Computed values

formula  system  theory  remark  result
Ru(0001) (clean surface)  reaction [C4H9S]* + Hf(MeCp)2Me2 → Me* + [C4H9S]Hf(MeCp)2Me (Hf(MeCp)2Me2 = dimethylbis(methylcyclopentadienyl)hafnium) at a full inhibitor layer of butanethiol (bound by BuSH → C4H9S* + ½ H2; 5.7 per nm²), less one molecule per cell,, 10 Pa gas pressure, 1.57 nm² cell  transition-state theory on r²SCAN+rVV10  not checked against measurements; from a constrained structure, not a true saddle; the final products' energy is unknown; with estimated vibrations  log10 of the site-normalised net rate (s⁻¹) at 150 °C, parallel reactions not considered -45.9; log10 of the site-normalised net rate (s⁻¹) at 250 °C, parallel reactions not considered -37.6; log10 of the site-normalised net rate (s⁻¹) at 350 °C, parallel reactions not considered -32.0
Mo(110) (clean surface)  reaction [C12H28NSi]* + MoO2Cl2 → Cl* + [C12H28NSi]MoO2Cl* at a full inhibitor layer of (dimethylamino)dimethyl(octyl)silane (bound by SiMe2(nOct)(NMe2) → SiC12H28N* + ½ H2; 2.6 per nm²), 10 Pa gas pressure, 1.54 nm² cell  transition-state theory on optB88-vdW//r²SCAN+rVV10  not checked against measurements; from a constrained structure, not a true saddle; the adsorbed precursor is ionized, so this holds only at about one per cell; the product can fall back, so it assumes a further step that takes 1 s; the top may be a constrained point on the way into the layer; with estimated vibrations  log10 of the site-normalised net rate (s⁻¹) at 250 °C, parallel reactions not considered -9.5; log10 of the site-normalised net rate (s⁻¹) at 400 °C, parallel reactions not considered -10.1; log10 of the site-normalised net rate (s⁻¹) at 550 °C, parallel reactions not considered -10.9
Ir(111) (clean surface)  reaction MoO2Cl2 → MoO2Cl* + Cl* at a full inhibitor layer of (dimethylamino)trimethylsilane (bound by SiMe3(NMe2) → SiC5H14N* + ½ H2; 1.9 per nm²), less one molecule per cell,, 10 Pa gas pressure, 1.59 nm² cell  transition-state theory on r²SCAN+rVV10  not checked against measurements; the product can fall back, so it assumes a further step that takes 1 s; with estimated vibrations  log10 of the site-normalised net rate (s⁻¹) at 250 °C, parallel reactions not considered 2.0; log10 of the site-normalised net rate (s⁻¹) at 400 °C, parallel reactions not considered 1.6; log10 of the site-normalised net rate (s⁻¹) at 550 °C, parallel reactions not considered 1.4
W(110) (clean surface)  reaction [C5H14NSi]* + Y(MeCp)3 → MeCp* + [C5H14NSi]Y(MeCp)2* (Y(MeCp)3 = tris(methylcyclopentadienyl)yttrium) at a full inhibitor layer of (dimethylamino)trimethylsilane (bound by SiMe3(NMe2) → SiC5H14N* + ½ H2; 2.0 per nm²), 10 Pa gas pressure, 1.48 nm² cell  transition-state theory on optB88-vdW//r²SCAN+rVV10  not checked against measurements; from a constrained structure, not a true saddle; the product can fall back, so it assumes a further step that takes 1 s; with estimated vibrations  log10 of the site-normalised net rate (s⁻¹) at 150 °C, parallel reactions not considered -20.0; log10 of the site-normalised net rate (s⁻¹) at 250 °C, parallel reactions not considered -19.4; log10 of the site-normalised net rate (s⁻¹) at 350 °C, parallel reactions not considered -18.9
amorphous MoO3 with 4.1 OH per nm² (a model of molybdenum's native oxide), carrying the product of Ru(PhEt)(Et-chd) → Ru(PhEt)* + Et-chd  reaction Ru(PhEt)* + H2 → Ru(H2)* + PhEt, 10 Pa gas pressure, 1.46 nm² cell  transition-state theory on optB88-vdW//r²SCAN+rVV10  not checked against measurements; a lower path may exist; a structure isn't fully relaxed; from a constrained structure, not a true saddle; includes a rearrangement of the surface; its electronic state is in doubt; one patch of a glass that a learned potential made; the precursor's own reaction is doubtful; with estimated vibrations  log10 of the site-normalised net rate (s⁻¹) at 150 °C, parallel reactions not considered -7.2; log10 of the site-normalised net rate (s⁻¹) at 250 °C, parallel reactions not considered -4.1; log10 of the site-normalised net rate (s⁻¹) at 350 °C, parallel reactions not considered -2.2; log10 of the site-normalised net rate (s⁻¹) at 450 °C, parallel reactions not considered -1.0
Cu(111) (clean surface)  reaction C2H2N3* + H2 → triazole + H* at a full inhibitor layer of 1,2,4-triazole (bound by triazole → C2H2N3* + ½ H2; 5.4 per nm²), 10 Pa gas pressure, 1.48 nm² cell  transition-state theory on rev-vdW-DF2//r²SCAN+rVV10  r2SCAN+rVV10 missed its lab check on layers' densities and losses; a higher saddle may lie on the way; a lower path may exist; an unconfirmed saddle; the loss may only thin the layer; with estimated vibrations  log10 of the site-normalised net rate (s⁻¹) at 150 °C, parallel reactions not considered -9.1; log10 of the site-normalised net rate (s⁻¹) at 250 °C, parallel reactions not considered -6.7; log10 of the site-normalised net rate (s⁻¹) at 350 °C, parallel reactions not considered -4.9; log10 of the site-normalised net rate (s⁻¹) at 450 °C, parallel reactions not considered -3.7
OH-terminated amorphous HfO2 (6.7 OH nm⁻²)  reaction [C2H2N3]* + HfCp(NMe2)3 → NMe2* + [C2H2N3]Hf(C5H5)(NMe2)2* (HfCp(NMe2)3 = (cyclopentadienyl)tris(dimethylamido)hafnium) at a full inhibitor layer of 1,2,4-triazole (bound by triazole + OH* → C2H2N3* + H2O; 4.2 per nm²), 10 Pa gas pressure, 1.19 nm² cell  transition-state theory on rev-vdW-DF2//r²SCAN+rVV10  not checked against measurements; an unconfirmed saddle; one patch of a glass that a learned potential made; the product can fall back, so it assumes a further step that takes 1 s; with estimated vibrations  log10 of the site-normalised net rate (s⁻¹) at 150 °C, parallel reactions not considered -22.7; log10 of the site-normalised net rate (s⁻¹) at 250 °C, parallel reactions not considered -19.7; log10 of the site-normalised net rate (s⁻¹) at 350 °C, parallel reactions not considered -18.0
amorphous Al2O3 with 7.2 OH per nm²  reaction Mo(CO)6 → Mo(CO)5* + CO at a full inhibitor layer of octylphosphonic acid (bound by OctPO3H2 → OctPO3H2*; 4.5 per nm²), 1.11 nm² cell, gas at 10 Pa  transition-state theory on r²SCAN+rVV10  not checked against measurements; a structure isn't fully relaxed; from a constrained structure, not a true saddle; one patch of a glass that a learned potential made; the final products' energy is unknown; the reference layer relaxed to a lower form; the slab has a lower form; with estimated vibrations  log10 of the site-normalised net rate (s⁻¹) at 150 °C, parallel reactions not considered -73.0; log10 of the site-normalised net rate (s⁻¹) at 250 °C, parallel reactions not considered -59.1; log10 of the site-normalised net rate (s⁻¹) at 350 °C, parallel reactions not considered -49.7
OH-terminated disordered RuO2 layer on Ru(0001) at 3.8 OH/nm², modelling native ruthenium oxide  reaction CoCp2 → C10H9Co* + H* (by C-H scission, and then H2O leaves to the gas, taking the surface's OH with it; CoCp2 = bis(cyclopentadienyl)cobalt), 10 Pa gas pressure, 1.57 nm² cell  transition-state theory on rev-vdW-DF2//r²SCAN+rVV10  this method missed its lab check on sticking probabilities; an upper limit; crowded by its periodic images; its electronic state is in doubt; one patch of a glass that a learned potential made; the adsorbed molecule is an ion  log10 of the site-normalised net rate (s⁻¹) at 150 °C, parallel reactions not considered -2.6; log10 of the site-normalised net rate (s⁻¹) at 250 °C, parallel reactions not considered 0.2; log10 of the site-normalised net rate (s⁻¹) at 350 °C, parallel reactions not considered 2.1; log10 of the site-normalised net rate (s⁻¹) at 450 °C, parallel reactions not considered 2.6
β-Si3N4(0001) with a mixed termination of Si-H at 6.0 nm⁻² and NH at 6.0 nm⁻²  reaction N-H* + HfCp(NMe2)3 → N-Hf(C5H5)(NMe2)2* + HNMe2 (HfCp(NMe2)3 = (cyclopentadienyl)tris(dimethylamido)hafnium), 10 Pa gas pressure, 1.50 nm² cell  transition-state theory on r²SCAN+rVV10  this method missed its lab check on sticking probabilities  log10 of the site-normalised net rate (s⁻¹) at 150 °C, parallel reactions not considered -16.5; log10 of the site-normalised net rate (s⁻¹) at 250 °C, parallel reactions not considered -14.4; log10 of the site-normalised net rate (s⁻¹) at 350 °C, parallel reactions not considered -13.0; log10 of the site-normalised net rate (s⁻¹) at 450 °C, parallel reactions not considered -11.9
OH-terminated amorphous SiO2 (4.1 OH nm⁻²)  reaction O-H* + HfCl4 → O-HfCl3* + HCl at a full inhibitor layer of benzoic acid (bound by PhCOOH + OH* → C7H5O2* + H2O; 3.4 per nm²), 10 Pa gas pressure, 1.45 nm² cell  transition-state theory on r²SCAN+rVV10  not checked against measurements; one patch of a glass that a learned potential made; the slab has a lower form; with estimated vibrations  log10 of the site-normalised net rate (s⁻¹) at 150 °C, parallel reactions not considered -11.4; log10 of the site-normalised net rate (s⁻¹) at 250 °C, parallel reactions not considered -9.4; log10 of the site-normalised net rate (s⁻¹) at 350 °C, parallel reactions not considered -8.1
Co(0001) (clean surface)  reaction C2H3O2* + H2 → AcOH + H* at a full inhibitor layer of acetic acid (bound by AcOH → C2H3O2* + ½ H2; 6.8 per nm²), 10 Pa gas pressure, 1.47 nm² cell  transition-state theory on optB88-vdW//r²SCAN+rVV10  r2SCAN+rVV10 missed its lab check on layers' densities and losses; includes a rearrangement of the surface; other bonds change too  log10 of the site-normalised net rate (s⁻¹) at 150 °C, parallel reactions not considered -1.7; log10 of the site-normalised net rate (s⁻¹) at 250 °C, parallel reactions not considered -0.8; log10 of the site-normalised net rate (s⁻¹) at 350 °C, parallel reactions not considered -0.2; log10 of the site-normalised net rate (s⁻¹) at 450 °C, parallel reactions not considered 0.2
TiN(111) surface with 1 ML of NH at the lattice positions of the next N layer  reaction MoF6 → MoF5* + F*, 10 Pa gas pressure, 0.93 nm² cell  transition-state theory on optB88-vdW//r²SCAN+rVV10  r2SCAN+rVV10 missed its lab check on sticking probabilities; a structure isn't fully relaxed; crowded by its periodic images; the adsorbed molecule is an ion; the product can fall back, so it assumes a further step that takes 1 s  log10 of the site-normalised net rate (s⁻¹) at 150 °C, parallel reactions not considered -6.3; log10 of the site-normalised net rate (s⁻¹) at 250 °C, parallel reactions not considered -5.2; log10 of the site-normalised net rate (s⁻¹) at 350 °C, parallel reactions not considered -4.4; log10 of the site-normalised net rate (s⁻¹) at 450 °C, parallel reactions not considered -3.8
Si0.5Ge0.5(100)-(2×1) slab with one H adsorbed on each atom of the surface dimers  reaction Ge-H* + SiH3Cl → Ge-Cl* + SiH4, 10 Pa gas pressure, 1.22 nm² cell  transition-state theory on ωB97M-V//r²SCAN+rVV10  r2SCAN+rVV10 missed its lab check on sticking probabilities; one random arrangement of the alloy  log10 of the site-normalised net rate (s⁻¹) at 150 °C, parallel reactions not considered -15.7; log10 of the site-normalised net rate (s⁻¹) at 250 °C, parallel reactions not considered -12.4; log10 of the site-normalised net rate (s⁻¹) at 350 °C, parallel reactions not considered -10.2; log10 of the site-normalised net rate (s⁻¹) at 450 °C, parallel reactions not considered -8.5
Si(100)-(2×1), with one OH and one H on each dimer, and every OH on the same side of the row  reaction Ru(tmm)(CO)3 → Ru(tmm)(CO)2* + CO (Ru(tmm)(CO)3 = tricarbonyl(trimethylenemethane)ruthenium), 1.18 nm² cell, gas at 10 Pa  transition-state theory on r²SCAN+rVV10  this method missed its lab check on sticking probabilities  log10 of the site-normalised net rate (s⁻¹) at 150 °C, parallel reactions not considered -14.9; log10 of the site-normalised net rate (s⁻¹) at 250 °C, parallel reactions not considered -12.1; log10 of the site-normalised net rate (s⁻¹) at 350 °C, parallel reactions not considered -10.2; log10 of the site-normalised net rate (s⁻¹) at 450 °C, parallel reactions not considered -8.8
bare CoSi2(111), ending in a Si-Co-Si trilayer  reaction MoO2Cl2 → MoO2Cl* + Cl* at a full inhibitor layer of aniline (bound by aniline → C6H6N* + H*; 3.6 per nm²), 1.10 nm² cell, gas at 10 Pa  transition-state theory on r²SCAN+rVV10  not checked against measurements; from a constrained structure, not a true saddle; the inhibitors move aside, over an unknown barrier; the top may be a constrained point on the way into the layer; with estimated vibrations  log10 of the site-normalised net rate (s⁻¹) at 250 °C, parallel reactions not considered -4.2; log10 of the site-normalised net rate (s⁻¹) at 400 °C, parallel reactions not considered -3.3; log10 of the site-normalised net rate (s⁻¹) at 550 °C, parallel reactions not considered -2.9
Pt(111) (clean surface)  reaction [C2H3O2]* + MoO2Cl2 → Cl* + [C2H3O2]MoO2Cl* at a full inhibitor layer of acetic acid (bound by AcOH → C2H3O2* + ½ H2; 7.2 per nm²), 10 Pa gas pressure, 1.67 nm² cell  transition-state theory on optB88-vdW//r²SCAN+rVV10  not checked against measurements; a product has no bond to the surface, and might desorb; the product can fall back, so it assumes a further step that takes 1 s; with estimated vibrations  log10 of the site-normalised net rate (s⁻¹) at 250 °C, parallel reactions not considered -10.9; log10 of the site-normalised net rate (s⁻¹) at 400 °C, parallel reactions not considered -9.4; log10 of the site-normalised net rate (s⁻¹) at 550 °C, parallel reactions not considered -10.0
wurtzite CoO(0001) with 5.7 bridging OH per nm² (a model of cobalt's native oxide)  reaction HfCl4 → HfCl3* + Cl* at a full inhibitor layer of 3-hexyne (bound by hexyne + H* → C6H11*; 2.8 per nm²), less one molecule per cell,, 1.40 nm² cell, gas at 10 Pa  transition-state theory on HSE06-D3(BJ)//r²SCAN+rVV10  not checked against measurements; the product can fall back, so it assumes a further step that takes 1 s; with estimated vibrations  log10 of the site-normalised net rate (s⁻¹) at 150 °C, parallel reactions not considered -1.8; log10 of the site-normalised net rate (s⁻¹) at 250 °C, parallel reactions not considered -1.2; log10 of the site-normalised net rate (s⁻¹) at 350 °C, parallel reactions not considered -0.8
hydroxylated wurtzite ZnO(0001), with 5.6 bridging OH per nm²  reaction O-H* + Ru(EtCp)2 → O-Ru(EtCp)* + EtCpH (Ru(EtCp)2 = bis(ethylcyclopentadienyl)ruthenium) at a full inhibitor layer of (dimethylamino)trimethylsilane (bound by SiMe3(NMe2) + H* → SiC3H9* + C2H7N; 2.8 per nm²), 1.44 nm² cell, gas at 10 Pa  transition-state theory on HSE06-D3(BJ)//r²SCAN+rVV10  not checked against measurements; from a constrained structure, not a true saddle; the final products' energy is unknown; the polar slab has an unscreened field; with estimated vibrations  log10 of the site-normalised net rate (s⁻¹) at 150 °C, parallel reactions not considered -55.4; log10 of the site-normalised net rate (s⁻¹) at 250 °C, parallel reactions not considered -45.1; log10 of the site-normalised net rate (s⁻¹) at 350 °C, parallel reactions not considered -38.1
a-Si2N2O with mixed termination (1.7 NH2 + 3.4 OH + 3.4 NH per nm²)  reaction O-[C3H9Si]* + Ru(EtCp)2 → O-Ru(EtCp)* + [C3H9Si]EtCp (Ru(EtCp)2 = bis(ethylcyclopentadienyl)ruthenium) at a full inhibitor layer of (dimethylamino)trimethylsilane (bound by SiMe3(NMe2) + H* → SiC3H9* + C2H7N; 2.5 per nm²), less one molecule per cell,, 10 Pa gas pressure, 1.18 nm² cell  transition-state theory on optB88-vdW//r²SCAN+rVV10  not checked against measurements; a higher saddle may lie on the way; from a constrained structure, not a true saddle; its edge-sharing tetrahedra may be unusually reactive; one patch of a glass that a learned potential made; the slab has a lower form; with estimated vibrations  log10 of the site-normalised net rate (s⁻¹) at 150 °C, parallel reactions not considered -36.5; log10 of the site-normalised net rate (s⁻¹) at 250 °C, parallel reactions not considered -29.8; log10 of the site-normalised net rate (s⁻¹) at 350 °C, parallel reactions not considered -25.2
OH-terminated amorphous Ta2O5 (4.7 OH nm⁻²)  reaction MoCl5 → MoCl4* + Cl* at a full inhibitor layer of acetylacetone (enol) (bound by Hacac + OH* → C5H7O2* + H2O; 3.1 per nm²), less one molecule per cell,, 10 Pa gas pressure, 1.27 nm² cell  transition-state theory on rev-vdW-DF2//r²SCAN+rVV10  not checked against measurements; a product has no bond to the surface, and might desorb; from a constrained structure, not a true saddle; one patch of a glass that a learned potential made; other bonds change too; the product can fall back, so it assumes a further step that takes 1 s; the reference layer relaxed to a lower form; the slab has a lower form; with estimated vibrations  log10 of the site-normalised net rate (s⁻¹) at 400 °C, parallel reactions not considered -0.5; log10 of the site-normalised net rate (s⁻¹) at 550 °C, parallel reactions not considered -2.8
OH/4H-SiC(0001) (one OH on every first-layer Si)  reaction Mo(PhEt)2 → Mo(PhEt)* + PhEt (Mo(PhEt)2 = bis(ethylbenzene)molybdenum), 10 Pa gas pressure, 0.98 nm² cell  transition-state theory on r²SCAN+rVV10  this method missed its lab check on sticking probabilities; a lower path may exist; an electron probably moves on adsorption; crowded by its periodic images; on the hexagonally stacked one of this polytype's two terraces; the path was followed in a higher electronic state; the saddle covers only part of the step; the saddle may be that of another motion  log10 of the site-normalised net rate (s⁻¹) at 150 °C, parallel reactions not considered -18.9; log10 of the site-normalised net rate (s⁻¹) at 250 °C, parallel reactions not considered -15.5; log10 of the site-normalised net rate (s⁻¹) at 350 °C, parallel reactions not considered -13.1; log10 of the site-normalised net rate (s⁻¹) at 450 °C, parallel reactions not considered -11.4
OH-terminated amorphous InGaZnO4 (6.9 OH nm⁻²)  reaction Ru(tmm)(CO)3 → Ru(tmm)(CO)2* + CO (Ru(tmm)(CO)3 = tricarbonyl(trimethylenemethane)ruthenium) at a full inhibitor layer of aniline (bound by aniline + OH* → C6H6N* + H2O; 4.3 per nm²), less one molecule per cell,, 10 Pa gas pressure, 1.16 nm² cell  transition-state theory on rev-vdW-DF2//r²SCAN+rVV10  not checked against measurements; a higher saddle may lie on the way; one patch of a glass that a learned potential made; the slab has a lower form; with estimated vibrations  log10 of the site-normalised net rate (s⁻¹) at 150 °C, parallel reactions not considered -30.9; log10 of the site-normalised net rate (s⁻¹) at 250 °C, parallel reactions not considered -25.1; log10 of the site-normalised net rate (s⁻¹) at 350 °C, parallel reactions not considered -21.2
H-terminated Ge(100)-(2×1), one H per surface dimer atom  reaction Ge-H* + MoF6 → Ge-MoF5* + HF, 10 Pa gas pressure, 1.28 nm² cell  transition-state theory on optB88-vdW//r²SCAN+rVV10  r2SCAN+rVV10 missed its lab check on sticking probabilities; an electron probably moves on adsorption; the path was followed in a higher electronic state; with estimated vibrations  log10 of the site-normalised net rate (s⁻¹) at 150 °C, parallel reactions not considered -9.1; log10 of the site-normalised net rate (s⁻¹) at 250 °C, parallel reactions not considered -7.3; log10 of the site-normalised net rate (s⁻¹) at 350 °C, parallel reactions not considered -6.1; log10 of the site-normalised net rate (s⁻¹) at 450 °C, parallel reactions not considered -5.2